Calculated properties

When MgCdPtO4 [Imma] is calculated with r2SCAN for the defects, against the other code's G0W0 band edges, the p-type doping limit above G0W0's valence-band top is 0.89 eV and the n-type doping limit below G0W0's conduction-band bottom is 0.63 eV.
When the neutral O vacancy (VO) in BiCuO3 [R3c, rhombohedral] is calculated with r²SCAN, the change of the net moment by a vacancy is 0.01 μB.
When BeCoAlO4 [P4122, tetragonal] is calculated with HSE06, the bulk modulus in HSE06 is 240 GPa, the shear modulus in HSE06 is 162 GPa and the Young's modulus in HSE06 is 398 GPa.
We ran r²SCAN on CaZn2WN4 [Pbca] and found that its magnetic moment is 0.00 μB per atom.
In experiments on Al2S3 (wurtzite, P63mc), the density is 2.55 g/cm³. When Al2S3 [R32, rhombohedral] is calculated with vdW-DF3-opt2, the density is 2.45 g/cm³ and the energy above competing phases is 53 meV/atom.
We ran r2SCAN+D4 on Y6GeTe5 [P-3m1] and found that its calculated band gap is 0.00 eV.
We ran r2SCAN+rVV10 on Li10PbHg5Sn4Te20 [I222, orthorhombic] and found that its magnetic moment is 0.00 μB per atom.
We ran r²SCAN on CoNi5Cu5ZnH6 [Pmmm, orthorhombic] and found that its bulk modulus is 175 GPa.